Calculated properties

We ran r2SCAN on the (100) surface of SrLaNi2O6 (space group Fm-3m) and found that its surface energy γ is 1.33 J m-2.

We ran r2SCAN on Ca<sub>2</sub>Pr<sub>4</sub>Zn<sub>3</sub> (space group I4/mmm) and found that its bulk modulus B<sub>0</sub> is 35 GPa.